Computed values

Crystal  Symmetry  System  Functional  Third- to second-order force ratio F_3/F_2 in percent at classical thermal displacements  Percent of heat-carrying phonon scattering due to four-phonon processes  Wave-like tunneling share of κ_L in percent
Ba2SrSc2O6  I4/mmm  for T = 300 K  DFT-r2SCAN  15  8  8